Calculations on a sheet of SnO with WC yield an ionization potential of 5.3 eV. With r2SCAN, we obtain for a sheet of In6Se5S (in-plane εxx = εyy = +1%) an ionization potential of 6.2 eV. With LDA, we obtain for a sheet of WMo3S8 an ionization potential of 6.1 eV. With PBEsol, we obtain for a sheet of ZrHf3Se8 an ionization potential of 5.6 eV. With r2SCAN, we obtain for a sheet of SnSe2 (in-plane uniaxial ε = +1.2%, ⊥ shortest lattice translation) an ionization potential of 6.4 eV. With r2SCAN, we obtain for a sheet of BaBi2Te4 (on the lattice of PbBi2Te4) an ionization potential of 5.8 eV. Calculations on a sheet of Pt2SnS6 with WC yield an ionization potential of 6.5 eV. With PBEsol, we obtain for a sheet of GaCrS2I2 an ionization potential of 5.4 eV. With HSE03, we obtain for a sheet of Pt2SSe3 (remark: doubtful) an ionization potential of 6.1 eV. Calculations on a sheet of CdSnSeTe with PBEsol (remark: doubtful) yield an ionization potential of 4.6 eV. Calculations on a sheet of MoSe2 with LAK yield an ionization potential of 5.6 eV. Calculations on a sheet of HgCdBr4 with r2SCAN yield an ionization potential of 7.5 eV. With optB88-vdW, we obtain for a sheet of PtSnS2Se2 (in-plane εxx = εyy = +1.6%) an ionization potential of 5.9 eV. Calculations on a sheet of BiAsSe2Te (lattice fixed to that of BiSbSe2Te) with PBE (remark: doubtful) yield an ionization potential of 5.8 eV. With HSE06@PBE, we obtain for a sheet of MoTe2 an ionization potential of 4.9 eV. With HSE03, we obtain for a sheet of TiZrHfS6 an ionization potential of 6.7 eV. With PBE, we obtain for a sheet of HfZrS4 an ionization potential of 6.4 eV. Calculations on a sheet of Mo2S3Se (in-plane εxx = εyy = +1%) with HSE06 (remark: doubtful) yield an ionization potential of 6.4 eV. Calculations on a sheet of TaLuS2Se2 with HSE03 (remark: doubtful) yield an ionization potential of 6.3 eV. With PBE, we obtain for a sheet of CoCl2 (in-plane εxx = εyy = +3.6%) an ionization potential of 6.5 eV. With LAK, we obtain for a sheet of InTe an ionization potential of 5.6 eV. Calculations on a sheet of CrCl3 (in-plane εxx = εyy = +3%) with HSE06 yield an ionization potential of 8.5 eV. Calculations on a sheet of Bi3SbSe6 with HSE06@PBE yield an ionization potential of 6.0 eV. With r2SCAN, we obtain for a sheet of SnSSe an ionization potential of 6.5 eV. With PBE, we obtain for a sheet of GeSe (in-plane εxx = εyy = +1.5%) an ionization potential of 4.7 eV. With PBEsol, we obtain for a sheet of GaAsSe2Te (remark: doubtful) an ionization potential of 5.5 eV. Calculations on a sheet of BiTeCl (uniaxial ε = +1.6% along the shortest lattice translation) with PBE+D3 (remark: doubtful) yield an ionization potential of 6.0 eV. With PBEsol, we obtain for a sheet of ZnCdBr4 an ionization potential of 7.0 eV. Calculations on a sheet of GaTe (on the lattice of GaSe) with LDA yield an ionization potential of 4.5 eV. With PBE, we obtain for a sheet of GaSe (in-plane εxx = εyy = +0.8%) an ionization potential of 5.7 eV. With PBE, we obtain for a sheet of WO2 an ionization potential of 6.3 eV. Calculations on a sheet of Ge2S3Se with r2SCAN (remark: doubtful) yield an ionization potential of 6.2 eV.